Calculated properties

## VW2Se2S2 (P-1)
r2SCAN+rVV10 results
G-modulus: 67 GPa
E: 166 GPa

## AlNb3O6 (P6322)
r²SCAN results
G-modulus: 132 GPa
E: 319 GPa

## HfB2O5 (P21)
r²SCAN results
G-modulus: 118 GPa
E: 294 GPa

## Nb2ON2F (Fmmm)
r²SCAN results
G-modulus: 63 GPa
E: 167 GPa

## ordered Na0.5Li0.5C6 (P6/mmm)
r²SCAN results
G-modulus: 111 GPa
E: 267 GPa

## RbSc2F7 (Cmmm)
r²SCAN results
G-modulus: 43 GPa
E: 110 GPa

## LuMg2S3 (P-3m1)
r2SCAN+rVV10 results
G-modulus: 57 GPa
E: 141 GPa

## Ni3Be5 (Im-3m)
r²SCAN results
G-modulus: 88 GPa
E: 227 GPa

## HgB2S2 (P-3m1)
r2SCAN+rVV10 results
G-modulus: 28 GPa
E: 71 GPa

## Sc2HfB6 (P6/mmm)
r²SCAN results
G-modulus: 221 GPa
E: 493 GPa

## CuAsS2 (Pnma)
r2SCAN+rVV10 results
G-modulus: 31 GPa
E: 75 GPa

## LiCaMgSbTe (P3m1)
r²SCAN results
G-modulus: 26 GPa
E: 64 GPa